PBEsol+DMFT run on MgMnC2O6 in #148, (10-10) biaxial strain, ε∥ = -1.5%, ε⊥ = 0 finished: calculated bandgap = 4.8 eV
HSE06 run on SrZnGa4 in #191 finished: atomic volume = 21 Å³/atom
r²SCAN run on CaSb2SnO6 in R3 (remark: doubtful; without LO-TO splitting) finished: ω_max(Γ) = 718 cm^-1
PET-OMAD-S (machine-learned potential) run on Ga5Al3Sb2As6 in #38 finished: formation energy from the elements = -0.3 eV per atom